formula & symmetry & case & functional & remark & result \\
\hline
arsenopyrite-type FeAsSe & - & - & r²SCAN+rVV10+SOC & - & V/N 15.5 A^3/atom \\
Mg3ZnSeTe3 & Cm & +1.5% biaxial strain in the (100) plane, other dimensions held & HSE06 hybrid DFT & - & theoretical direct band gap 2.424 eV; strain energy per atom 4.050 meV atom⁻¹; mean biaxial stress (tension positive) 1.367 GPa \\
Cd6S4TeSe & Cm & - & r2SCAN meta-GGA & - & V/N 27.4 A^3/atom \\
SrPd2P2 & I4/mmm & - & PBEsol+DMFT & - & long-time d-shell moment in the paramagnet (maximum over sites) 0.001 μB; maximum instantaneous local moment of a d shell 0.700 μB; quasiparticle mass enhancement 1.021 \\
Sr3YAl8 & P3m1 & - & AM05 & doubtful: it includes the strain energy of another functional's geometry & ΔE_f -0.26 eV/atom \\
diindium selenide & P-3m1 & constrained to the In2Te lattice & DFT (PBEsol) & without LO-TO splitting & ω_max(Γ) 103 cm⁻¹ \\
Au2CdSiSeS2Te & Cm & - & v2-sregTM & - & m_e* 0.59 m_e \\
RbTaOBr4 & C2 & - & r²SCAN+D3(BJ) & - & ΔE_f -1.93 eV/atom \\
Cs2Au2Zn2Te3Se & Cm & - & r2SCAN meta-GGA & - & ΔE_f -0.75 eV/atom \\
CoNiW2P4 & P-3m1 & - & SevenNet-0 (machine-learned potential) & - & elastic constant C44 87.90 GPa; Poisson's ratio ν_H in the Hill approximation 0.400; longitudinal sound speed in the polycrystalline material 4.961 km s⁻¹; v_t (polycrystal) 2.022 km s⁻¹; Debye temperature derived from elastic moduli 286.3 K \\
Ga2AlBSb4 & P-42m & - & r2SCAN meta-GGA & - & Debye temperature derived from elastic moduli 308.3 K \\
Ta4GaInC2 & P-6m2 & on the lattice of Ta4GaAlC2 & HSE06 hybrid DFT & - & near-Fermi-level density of states (DOS, window half-width ≈ 0.2 eV) 0.303 states/eV per atom \\
Ba2AuP & R-3m & - & PBEsol on HSE06 bands with spin–orbit coupling & - & 300 K electron mobility averaged over x, y and z 133.7 cm²/Vs; 300 K electron mobility parallel to the basal plane 127.0 cm²/Vs; c-axis component of the electron mobility tensor at 300 K 147.1 cm²/Vs \\
TaPt & P4/mmm & - & PET-OMat-S (machine-learned potential) & - & G_H 121.9 GPa; E_VRH 311.7 GPa; elastic constant C11 473.3 GPa; elastic constant C12 81.65 GPa; elastic constant C13 137.6 GPa; elastic constant C33 453.2 GPa \\
CdNiSnSe4 & I-4 & - & DFT (PBEsol) & not the ground state & near-Fermi-level density of states (DOS, window half-width ≈ 0.2 eV) 0.671 states/eV per atom; spin polarisation near the Fermi level -49.32 %; largest atomic spin magnetic moment 0.979 μB \\
PtPbBiO6 & P312 & (0001) plane strained biaxially by -1.2% & DFT (PBEsol) & - & wavenumber of the lowest-lying optical phonon at the Brillouin zone centre (negative if imaginary) 67.00 cm⁻¹ \\